DFT results

DFT-r2SCAN run on CoRhPd (space group Cmcm) finished: computed bandgap energy = 0.00 eV
DFT-HSE06 run on Rb2N2Cl (space group C2/m) finished: computed bandgap energy = 1.45 eV
DFT-HSE06 run on Sr3ZrF10 (space group Cmcm) finished: computed bandgap energy = 8.22 eV
DFT-HSE06 run on PuBe4H12 (space group Im-3) finished: computed bandgap energy = 3.06 eV
r2SCAN+rVV10 run on K3LaCe2Se6 (space group C2/m) finished: computed bandgap energy = 1.06 eV
DFT-HSE06 run on YNbPd2Sn2 (space group Pmn21) finished: computed bandgap energy = 0.56 eV
DFT-HSE06 run on LaSbTe (space group Pnma) finished: computed bandgap energy = 0.00 eV
DFT-HSE06 run on SrNiGe (space group Pnma) finished: computed bandgap energy = 0.00 eV
DFT-HSE06 run on YbPd(CO3)2 (space group P-1) finished: computed bandgap energy = 0.91 eV
DFT-HSE06 run on V2O3F (space group Amm2) finished: computed bandgap energy = 2.12 eV
DFT-HSE06 run on BaCa2Ti2H14 (space group I4/mmm) finished: computed bandgap energy = 2.30 eV
DFT-HSE06 run on BaPtCm2O5 (space group P4/mbm) finished: computed bandgap energy = 3.93 eV
DFT-HSE06 run on Cs3CeU2Te6 (space group C2/m) finished: computed bandgap energy = 0.84 eV
DFT-HSE06 run on FeCo2Pd6 (space group C2/m) finished: computed bandgap energy = 0.00 eV
DFT-HSE06 run on Sr2FeTeO6 (space group P-1) finished: computed bandgap energy = 1.95 eV
DFT-HSE06 run on Rb2FeSnCl6 (space group Immm) finished: computed bandgap energy = 3.10 eV
r2SCAN+U run on FrZnVF6 (space group Imma) finished: computed bandgap energy = 1.90 eV
DFT-HSE06 run on Na3GdI6 (space group C2) finished: computed bandgap energy = 4.00 eV
DFT-HSE06 run on ZrFe5B2 (space group Immm) finished: computed bandgap energy = 0.00 eV
DFT-HSE06 run on TaSbO4 (space group Pc) finished: computed bandgap energy = 3.51 eV [observed: TaSbO4 (phase not stated): band gap 3.7 eV (powder)]
DFT-r2SCAN run on NaCrSnS4 (space group Pm) finished: computed bandgap energy = 1.35 eV
DFT-HSE06 run on Y6HfS8 (space group Fm-3m) finished: computed bandgap energy = 0.00 eV
DFT-HSE06 run on CsAuO2 (space group Cmcm) finished: computed bandgap energy = 3.32 eV
DFT-HSE06 run on K4NaZn3F12 (space group Im-3m) finished: computed bandgap energy = 0.00 eV